Computed values

- LaRu (#194): DFT (r2SCAN) net moment 0.00 μB per atom
- TiVAs<sub>2</sub> (#11): DFT (PBEsol) net moment 0.00 μB per atom
- Nb<sub>3</sub>N<sub>4</sub> (#12): DFT (r2SCAN) net moment 0.00 μB per atom
- Ni<sub>3</sub>PdSb<sub>3</sub> (#63): r2SCAN+rVV10 net moment 0.00 μB per atom
- ZnNi<sub>3</sub>O<sub>4</sub> (#123): r2SCAN+U net moment 0.00 μB per atom
- Ti6Ge (R-3m): DFT (r2SCAN) net moment 0.00 μB per atom
- TbAg₈K₅F₃₂ (P422, #89): hybrid DFT (HSE06) (remark: 4f moments left out) net moment 0.00 μB per atom
- Sc<sub>2</sub>VTe<sub>5</sub> (#12): HSE06+D3 (remark: the magnetic order is undecided) net moment 0.23 μB per atom